Computed values

At the r2SCAN+rVV10 level, orthorhombic Co2Se2BrCl (Pmm2) (remark: the magnetic order is undecided) shows a maximum local magnetic moment of 0.13 μB, a spontaneous magnetization of 0.00 T, a magnitude of the spin polarization at the Fermi level of 53 % and an energy gain of the FM state over the most stable alternative spin configuration of 2 meV per magnetic atom. According to G0W0@r2SCAN (with r2SCAN's spin-orbit coupling added), rhombohedral NaBiHf2O6 (R3) has a minimum vertical band gap from one-shot GW with spin-orbit coupling of 4.46 eV and a calculated minimum direct gap minus fundamental gap from G0W0 with spin-orbit coupling of 0.05 eV. According to r2SCAN meta-GGA, rhombohedral VRu3IrBe3 (R-3m) has an enthalpy of formation of -0.35 eV per atom. At the r2SCAN meta-GGA level, Co6PdPt (Fm-3m) shows a volume per atom of 12.1 Å³/atom. At the r2SCAN+rVV10 level, cubic lanthanum sesquicarbide (I-43d) shows a net magnetic moment μ of 0.00 μ_B/atom. According to r2SCAN+U, LiFe3O5 (P21) has a density of 3.46 g cm⁻³ and a ΔE vs. competing phases of 131 meV/atom. According to r2SCAN meta-GGA, TlYSnS3 (P3m1) has an enthalpy of formation of -1.27 eV per atom. At the DFT (PBE) level, tetragonal KSrP (P4/nmm) shows a net magnetic moment μ of 0.00 μ_B/atom. At the DFT (PBEsol) level, cubic Co2BeSi (Fm-3m) shows an enthalpy of formation of -0.67 eV per atom. At the r2SCAN meta-GGA level, tetragonal Sr4Cu3ScO8 (P4/mnc) shows an enthalpy of formation of -2.35 eV per atom. At the r2SCAN meta-GGA level, tetragonal KPt2Si2 (I4/mmm) shows a density of 8.45 g cm⁻³, a ΔE vs. competing phases of 153 meV/atom, an atomization energy per atom of 4.84 eV per atom and a N(E_F) of 0.41 per eV per atom. According to r2SCAN meta-GGA, Mn5Co8Al3 (Pm-3m) has a density of 7.56 g cm⁻³, an atomization energy per atom of 4.34 eV per atom and a N(E_F) of 0.47 per eV per atom.